Relaxed structures from a DFT study of the aqueous cleavage of the Si-O bond of Si(OH)3-OC(O)CH3 (a cluster model of deposited SiO2) by acid hydrolysis with H3O⁺; 3 further explicit waters

They can include metastable forms and fragments. Learned potentials proposed many of the starting structures.

The reactants' complex (2 C, 15 H, 9 O and 1 Si atoms, charge +1, singlet), relaxed in B3LYP-D4 in a continuum of water:
27
pbc="F F F"
C 2.067 0.826 -2.401
C 0.73 1.329 -1.959
O 0.33 2.473 -2.075
O -0.042 0.38 -1.386
Si -1.565 0.678 -0.692
O -2.558 1.366 -1.777
O -1.355 1.615 0.612
O -2.187 -0.78 -0.386
O 0.712 -1.385 1.915
O 0.998 1.218 1.932
O 1.156 -2.037 -0.496
O -1.866 -1.77 2.139
H 2.632 0.493 -1.516
H 1.935 -0.05 -3.054
H 2.619 1.616 -2.922
H -2.288 2.211 -2.169
H -0.52 1.534 1.135
H -2.114 -1.162 0.522
H 0.908 -1.688 0.939
H -0.274 -1.544 2.075
H 0.864 -0.385 1.954
H 1.761 1.528 1.415
H 1.1 1.617 2.813
H 0.664 -2.834 -0.753
H 0.736 -1.299 -0.984
H -2.128 -2.694 2.286
H -2.316 -1.257 2.831

The products' complex (2 C, 15 H, 9 O and 1 Si atoms, charge +1, singlet), relaxed in B3LYP-D4 in a continuum of water:
27
pbc="F F F"
C 0.123 1.683 3.494
C 0.715 1.087 2.255
O 1.751 1.481 1.728
O 0.008 0.072 1.765
Si 1.675 -0.149 -1.587
O 0.398 0.491 -2.414
O 2.571 -0.929 -2.7
O 2.58 0.942 -0.802
O -2.012 -0.329 -1.752
O 0.994 -1.099 -0.438
O -1.118 -2.705 -1.1
O -2.515 0.68 0.514
H 0.707 2.551 3.819
H 0.107 0.919 4.287
H -0.92 1.974 3.297
H 0.534 0.982 -3.24
H 3.454 -1.25 -2.461
H 2.313 1.165 0.127
H -1.141 0.066 -2.07
H -2.236 0.121 -0.837
H -1.796 -1.294 -1.545
H 0.302 -1.765 -0.679
H 0.438 -0.345 0.961
H -1.021 -3.368 -1.804
H -1.558 -3.163 -0.364
H -1.713 0.537 1.058
H -2.64 1.643 0.486

An intermediate (2 C, 15 H, 9 O and 1 Si atoms, charge +1, singlet), relaxed in B3LYP-D4 in a continuum of water:
27
pbc="F F F"
C -2.029 1.359 -3.681
C -1.559 0.932 -2.336
O -2.307 1.205 -1.318
O -0.455 0.338 -2.214
Si 0.547 -0.341 -0.688
O -0.693 0.168 0.288
O 1.755 0.712 -1.058
O 0.465 -1.843 -1.35
O -0.394 -0.032 2.942
O 1.56 -1.006 0.657
O 2.284 0.692 2.529
O 0.393 -2.617 2.292
H -1.899 0.531 -4.392
H -1.385 2.189 -4.015
H -3.073 1.692 -3.65
H -1.829 0.86 -0.48
H 1.587 1.339 -1.775
H -0.079 -1.942 -2.144
H -0.973 0.454 3.549
H 0.504 0.35 3.046
H -0.633 0.106 1.282
H 1.132 -1.739 1.226
H 1.936 -0.339 1.312
H 3.015 0.409 3.103
H 2.51 1.593 2.247
H -0.094 -1.879 2.721
H -0.289 -3.191 1.908
